Calculated properties

PtCoNi14 (Amm2)
functional: PBEsol
E_f: 0.01 eV/atom

Tl2LiTiCl6 (P-3m1)
functional: SevenNet-0 (machine-learned potential)
E_f: -1.51 eV/atom

Pb3Ge2O7 (R-3c)
functional: PBEsol
E_f: -1.46 eV/atom

Sc2MnNi (P4/mmm)
functional: PBEsol
E_f: -0.19 eV/atom

CaInSn4 (Immm)
functional: SCAN+rVV10
E_f: -0.29 eV/atom

LaPt4ZnGa2 (R-3m)
functional: r²SCAN
E_f: -0.87 eV/atom

ordered Hf0.8Zr0.2Fe (P4/mmm)
functional: LDA
E_f: -0.39 eV/atom

KVTe2O8 (C2/m)
functional: SCAN
remark: doubtful: it includes the strain energy of another functional's geometry
E_f: -1.43 eV/atom

Ti4PbSiC2 (P-6m2)
functional: MS1
E_f: -0.70 eV/atom

BaSBr (C2/m)
functional: PET-MAD-S 1.6 (machine-learned potential)
E_f: -2.07 eV/atom

Cu7Tl (Fm-3m)
functional: r2SCAN+SOC
E_f: 0.16 eV/atom

PbSnCdSe3 (Imm2)
functional: r2SCAN-L
remark: doubtful: it includes the strain energy of another functional's geometry
E_f: -0.56 eV/atom

CsKNb2O6 (Amm2)
functional: MS0
E_f: -2.62 eV/atom

Nb5CoZn4 (P4/mmm)
functional: r2SCAN+rVV10
E_f: -0.09 eV/atom

TaVO4 (Pmc21)
functional: PBEsol
E_f: -2.55 eV/atom

Ga5P3Se3 (Pmm2)
functional: BEEF-vdW
E_f: -0.50 eV/atom

AgFeRh4Al2 (P4/mmm)
functional: r2SCAN+rVV10
E_f: -0.54 eV/atom

Li2InGaSe2Te2 (P1)
functional: PET-OMAD-S (machine-learned potential)
E_f: -0.68 eV/atom

Ca3Sc2O6 (I4/mmm)
functional: HSE06
E_f: -3.18 eV/atom

Bi2SSeTe (Pm)
functional: r2SCAN+D3(BJ)
E_f: -0.40 eV/atom

Ta3Nb2MoC6 (P3m1)
functional: PET-OMat-S (machine-learned potential)
E_f: -0.47 eV/atom

SrCaNI (P63mc)
functional: r²SCAN
E_f: -1.41 eV/atom

W3B4 (Immm)
functional: PBEsol
E_f: -0.31 eV/atom

WMo2S2Se4 (Cm)
functional: PET-OMAD-S (machine-learned potential)
remark: doubtful: it includes the strain energy of another functional's geometry
E_f: -0.77 eV/atom

HgZn6S7 (R3m)
functional: r²SCAN
E_f: -0.85 eV/atom

C7H6P2 (P21)
functional: rVV10
E_f: 0.00 eV/atom

Ba8Te3SeH8 (C2/m)
functional: r²SCAN
remark: doubtful: it includes the strain energy of another functional's geometry
E_f: -1.21 eV/atom

Sn3Se4 (Pbam)
functional: MACE-MPA-0 (machine-learned potential)
remark: doubtful: it relaxed to a cell whose proportions differ from the given one's by over 8%
E_f: -0.39 eV/atom

Ti2FeIr2CoAl2 (P-4m2)
functional: MACE-MPA-0 (machine-learned potential)
E_f: -0.78 eV/atom

In3AsSb2 (P-3m1), P3m1 ordering, 17% unlike pairs
functional: r²SCAN
remark: doubtful: a label or description may not fit the structure that was computed
E_f: -0.08 eV/atom

Ag4CuIn3 (P3m1)
functional: MACE-MPA-0 (machine-learned potential)
E_f: 0.06 eV/atom

Mg3Pt2Sn4 (C2/m)
functional: r²SCAN
E_f: -0.35 eV/atom